* reaction AlH(N(CH3)2)2* → AlH(N(CH3)2)* + N(CH3)2* on Al/Ni-terminated NiAl(110): r2SCAN+rVV10//rev-vdW-DF2 (remark: the same calculation in rev-vdW-DF2 missed its lab check) activation energy from the adsorbed reactant 1.20 eV, transition-state energy relative to the gas-phase reactant -1.86 eV
* unfunctionalized TiN(100), ordered monolayer of the alkyne C6H10 (R-C≡CH → RCC* + ½ H2, R = butyl), grafting density 4.48 molecules/nm², 2 per simulation cell: rev-vdW-DF2 n(gauche) for the tail bonds 0 per cell, ⟨N_bonds⟩ (molecule–surface) 1 per molecule, mean molecule–substrate carbon–titanium bond distance 2.08 Å